First-principles data

the reaction CH3N(CH2)NH2* + O* → CH3N(CH)NH2* + OH* on W(110)
functional: rev-vdW-DF2
remark: not checked against measurements
ΔE_rxn (species adsorbed separately): 0.57 eV